DFT results

baddeleyite-type HfO2, carbon substituting for oxygen adjacent to scandium substituting for hafnium (CO–ScHf), charge +2, spin 1/2, on the O site with 3 Hf at a mean 2.08 Å, about C1 symmetry, nucleus: Hf with 6 O at 2.03 to 2.29 Å and 1 C at 2.44 Å, 2.44 Å from the atom with the most spin by HSE06 (remark: the isotropic part lacks core polarization) => ¹⁷⁷Hf A-tensor eigenvalue of smallest magnitude 56.7 MHz, intermediate-magnitude principal value of the ¹⁷⁷Hf hyperfine tensor 57.1 MHz, ¹⁷⁷Hf principal hyperfine coupling constant (largest in magnitude) 76.5 MHz